{"compound": "C dangling bond (backed by three Si, a C adatom over a second-layer C) near the interface of SiO2 on the polar faces of 4H-SiC (model 2)", "system": "a-SiO2, 0.4 Å from interface 1 with the Si-terminated (0001) face of 4H-SiC", "method": "DFT-r2SCAN", "remark": "one site in one model; one charge is only metastable; the same calculation in HSE06 missed its lab check", "E(0/-1) − EV in terms of the 4H-SiC valence band edge [eV]": 2.94}